Computed values

Compound	Space group	Theory	Remark	Formation energy from the elements [eV per atom]
Cd7S2Se3Te2	R3m	WC	doubtful: it includes the strain energy of another functional's geometry	-0.5
Zr2VCN2	Imm2	r²SCAN	-	-1.4
TaSi	I41md	SCAN	-	-0.1
Cd3Mg2SeTe4	R3m	vdW-DF2	doubtful: it includes the strain energy of another functional's geometry	-0.7